DFT results

| formula | space group | system | functional | remark | result |
|---|---|---|---|---|---|
| Si2Te3S | Cm | holes | HSE06 + spin-orbit coupling | - | Seebeck coefficient α for a doping density of 1e+18/cm³ at 900 K 738 uV/K; Seebeck coefficient α for a doping density of 1e+19/cm³ at 900 K 544 uV/K; Seebeck coefficient α for a doping density of 1e+20/cm³ at 900 K 346 uV/K; Seebeck coefficient α for a doping density of 1e+21/cm³ at 900 K 150 uV/K |
| tetragonal Ga1 Nb1 O4 | I4̄, #82 | holes | r²SCAN + spin-orbit coupling | The holes are so heavy that they may hop rather than move in bands, which the calculation assumes | Seebeck coefficient α for a doping density of 1e+18/cm³ at 900 K 905 uV/K; Seebeck coefficient α for a doping density of 1e+19/cm³ at 900 K 707 uV/K; Seebeck coefficient α for a doping density of 1e+20/cm³ at 900 K 508 uV/K; Seebeck coefficient α for a doping density of 1e+21/cm³ at 900 K 309 uV/K |
| orthorhombic O4 Sn1 Zn2 | Cmmm, #65 | electrons as charge carriers | HSE06 + spin-orbit coupling | - | Seebeck coefficient α for a doping density of 1e+18/cm³ at 900 K -454 uV/K; Seebeck coefficient α for a doping density of 1e+19/cm³ at 900 K -260 uV/K; Seebeck coefficient α for a doping density of 1e+20/cm³ at 900 K -99 uV/K |
| monoclinic As3 Cu1 O8 | C2/m, #12 | holes | r²SCAN + spin-orbit coupling | The undoped crystal's own electrons and holes change the coefficient by 10 μV/K or more up to 10²⁰ per cm³ at 300 K, up to 10²¹ at 600 K and up to 10²¹ at 900 K, and the second set's often at heavier doping and lower temperature too. Those values, of which some even have their sign reversed, hang on the gap, and on giving electrons and holes the same relaxation time. r2SCAN usually makes a gap too narrow. HSE06 gives these bands a gap of 0.96 eV; The holes are so heavy that they may hop rather than move in bands, which the calculation assumes | Seebeck coefficient α for a doping density of 1e+18/cm³ at 900 K -121 uV/K; Seebeck coefficient α for a doping density of 1e+19/cm³ at 900 K -120 uV/K; Seebeck coefficient α for a doping density of 1e+20/cm³ at 900 K -118 uV/K; Seebeck coefficient α for a doping density of 1e+21/cm³ at 900 K -18 uV/K |
| hexagonal Al1 Ba2 In1 O5 | P6₃/mmc, #194 | holes | HSE06 + spin-orbit coupling | - | Seebeck coefficient α for a doping density of 1e+18/cm³ at 900 K 811 uV/K; Seebeck coefficient α for a doping density of 1e+19/cm³ at 900 K 613 uV/K; Seebeck coefficient α for a doping density of 1e+20/cm³ at 900 K 414 uV/K; Seebeck coefficient α for a doping density of 1e+21/cm³ at 900 K 212 uV/K |
| SrO | Pm-3m | holes | r²SCAN + spin-orbit coupling | - | Seebeck coefficient α for a doping density of 1e+18/cm³ at 900 K 855 uV/K; Seebeck coefficient α for a doping density of 1e+19/cm³ at 900 K 657 uV/K; Seebeck coefficient α for a doping density of 1e+20/cm³ at 900 K 460 uV/K; Seebeck coefficient α for a doping density of 1e+21/cm³ at 900 K 270 uV/K |
| wolframite-type ScTaO₄ | - | holes | r²SCAN + spin-orbit coupling | - | Seebeck coefficient α for a doping density of 1e+18/cm³ at 900 K 884 uV/K; Seebeck coefficient α for a doping density of 1e+19/cm³ at 900 K 685 uV/K; Seebeck coefficient α for a doping density of 1e+20/cm³ at 900 K 487 uV/K; Seebeck coefficient α for a doping density of 1e+21/cm³ at 900 K 290 uV/K |
| triclinic Na4 O5 Te1 | P1̄, #2 | holes | r²SCAN + spin-orbit coupling | The holes are so heavy that they may hop rather than move in bands, which the calculation assumes | Seebeck coefficient α for a doping density of 1e+18/cm³ at 900 K 880 uV/K; Seebeck coefficient α for a doping density of 1e+19/cm³ at 900 K 682 uV/K; Seebeck coefficient α for a doping density of 1e+20/cm³ at 900 K 484 uV/K; Seebeck coefficient α for a doping density of 1e+21/cm³ at 900 K 284 uV/K |
| SrAu2F12 | P-4m2 | electrons | HSE06 + spin-orbit coupling | - | Seebeck coefficient α for a doping density of 1e+18/cm³ at 900 K -764 uV/K; Seebeck coefficient α for a doping density of 1e+19/cm³ at 900 K -566 uV/K; Seebeck coefficient α for a doping density of 1e+20/cm³ at 900 K -369 uV/K; Seebeck coefficient α for a doping density of 1e+21/cm³ at 900 K -178 uV/K |
| trigonal Cd1 O1 | P3m1, #156 | electrons as charge carriers | r²SCAN + spin-orbit coupling | The undoped crystal's own electrons and holes change the coefficient by 10 μV/K or more up to 10¹⁸ per cm³ at 300 K, up to 10¹⁸ at 600 K and up to 10¹⁹ at 900 K, and the second set's often at heavier doping and lower temperature too. Those values hang on the gap, and on giving electrons and holes the same relaxation time. r2SCAN usually makes a gap too narrow. HSE06 gives these bands a gap of 1.04 eV | Seebeck coefficient α for a doping density of 1e+18/cm³ at 900 K -100 uV/K; Seebeck coefficient α for a doping density of 1e+19/cm³ at 900 K -104 uV/K; Seebeck coefficient α for a doping density of 1e+20/cm³ at 900 K -65 uV/K |
| Li4As2O7 | P-1 | holes | HSE06 + spin-orbit coupling | The holes are so heavy that they may hop rather than move in bands, which the calculation assumes | Seebeck coefficient α for a doping density of 1e+18/cm³ at 900 K 815 uV/K; Seebeck coefficient α for a doping density of 1e+19/cm³ at 900 K 616 uV/K; Seebeck coefficient α for a doping density of 1e+20/cm³ at 900 K 418 uV/K; Seebeck coefficient α for a doping density of 1e+21/cm³ at 900 K 219 uV/K |
| orthorhombic C4 N4 Pt1 Rb2 | Imma, #74 | electrons as charge carriers | r²SCAN + spin-orbit coupling | - | Seebeck coefficient α for a doping density of 1e+18/cm³ at 900 K -652 uV/K; Seebeck coefficient α for a doping density of 1e+19/cm³ at 900 K -454 uV/K; Seebeck coefficient α for a doping density of 1e+20/cm³ at 900 K -260 uV/K; Seebeck coefficient α for a doping density of 1e+21/cm³ at 900 K -74 uV/K |
| monoclinic La3 O24 Y13 | C2, #5 | holes | r²SCAN + spin-orbit coupling | - | Seebeck coefficient α for a doping density of 1e+18/cm³ at 900 K 771 uV/K; Seebeck coefficient α for a doping density of 1e+19/cm³ at 900 K 573 uV/K; Seebeck coefficient α for a doping density of 1e+20/cm³ at 900 K 375 uV/K; Seebeck coefficient α for a doping density of 1e+21/cm³ at 900 K 180 uV/K |
| SrAl2S4 | Fddd | electrons | r²SCAN + spin-orbit coupling | - | Seebeck coefficient α for a doping density of 1e+18/cm³ at 900 K -651 uV/K; Seebeck coefficient α for a doping density of 1e+19/cm³ at 900 K -454 uV/K; Seebeck coefficient α for a doping density of 1e+20/cm³ at 900 K -260 uV/K; Seebeck coefficient α for a doping density of 1e+21/cm³ at 900 K -83 uV/K |
| monoclinic Ho1 Li1 O2 | P2₁/c, #14 | holes | r²SCAN + spin-orbit coupling | - | Seebeck coefficient α for a doping density of 1e+18/cm³ at 900 K 832 uV/K; Seebeck coefficient α for a doping density of 1e+19/cm³ at 900 K 634 uV/K; Seebeck coefficient α for a doping density of 1e+20/cm³ at 900 K 435 uV/K; Seebeck coefficient α for a doping density of 1e+21/cm³ at 900 K 235 uV/K |
| tetragonal Bi1 O1 Se1 | I4/mmm, #139 | electrons as charge carriers | HSE06 + spin-orbit coupling | - | Seebeck coefficient α for a doping density of 1e+18/cm³ at 900 K -380 uV/K; Seebeck coefficient α for a doping density of 1e+19/cm³ at 900 K -406 uV/K; Seebeck coefficient α for a doping density of 1e+20/cm³ at 900 K -222 uV/K; Seebeck coefficient α for a doping density of 1e+21/cm³ at 900 K -74 uV/K |